{"formula": "MgRbSb", "sg": "P6_3/mmc", "xc": "r2SCAN", "net magnetic moment μ [μB/atom]": 0.00}
{"formula": "Al2CaTe4", "sg": "I422", "xc": "HSE06 with spin-orbit coupling where it matters, averaged at 300 K, over all directions", "⟨mh*⟩ (HSE06) [m₀]": 0.52}
{"formula": "O3PbTc", "sg": "C2/c", "xc": "r2SCAN", "net magnetic moment μ [μB/atom]": 0.00}
{"formula": "HfPd3", "sg": "P6_3/mmc", "xc": "r2SCAN", "compression modulus [GPa]": 194}
{"formula": "Ca3Nb4O12F2", "sg": "C2/c", "case": "(710) surface", "xc": "r2SCAN", "γ_surf [J/m2]": 1.01}
{"formula": "CsHfNa2O4Rb", "sg": "Ima2", "xc": "r2SCAN+rVV10", "area-averaged γ of the equilibrium crystal shape (ECS) [J/m2]": 0.52, "Wulff shape flatness": 1.27}
{"formula": "MnSi6Ta2", "sg": "Immm", "xc": "r2SCAN", "compression modulus [GPa]": 170}
{"formula": "AsInSe3", "sg": "Cmc2_1", "xc": "HSE06+D3", "heat of formation [eV/atom]": -0.38}
{"formula": "ScPdSi", "sg": "Pnma", "case": "(210) surface", "xc": "r2SCAN", "γ_surf [J/m2]": 1.57}
{"formula": "Li2MgO2", "sg": "P6_3/mmc", "case": "(0001) surface", "xc": "r2SCAN+rVV10", "remark": "from the mean of two faces 1.9 eV apart; the crystal distorts in a learned potential", "semilocal IP [eV]": 4.99, "semilocal electron affinity χ = E_vac − EC [eV]": 0.64}
{"formula": "AgAu2LiO6Ti2", "sg": "Cmcm", "xc": "DD-r2SCANH with spin-orbit coupling", "difference between the lowest direct and fundamental band gaps (E_dir − Eg) in DD-r2SCANH [eV]": 0.12}
{"formula": "HfMoC2", "sg": "P63/mmc", "case": "(11-28) surface", "xc": "r2SCAN", "vacuum work function [eV]": 3.69}